First-principles data

Within HSE06 on r2SCAN geometries, a Zn atom (bonded to 4 O at 1.91 to 2.08 Å) in amorphous GaZnO_x (Ga/Zn = 1/2) (defect-free, melt-quenched sample 6) (remark: such values missed their lab check; a learned potential made the glass) is found to have a quadrupole coupling C_Q of ⁶⁷Zn of 22.8 MHz.
Within r²SCAN, an O atom (bonded to 3 Ga; to 4 Ga without the defect; 2.99 Å from the defect) at an O vacancy holding one H (charge -1; as H on metal; the missing O was bonded to 1 In and 2 Ga; nearest metals Ga at 1.6 Å, Ga at 2.0 Å, In at 2.2 Å, Ga at 3.3 Å and Ga at 3.3 Å) in amorphous InGaO_x (In/Ga = 1/5) (remark: such values missed their lab check; a learned potential made the glass; metals trap two of the electrons, and in HSE06 such forms are almost never as stable as charge +1) is found to have a quadrupole coupling C_Q of ¹⁷O of 3.03 MHz and a field-gradient asymmetry η of 0.29.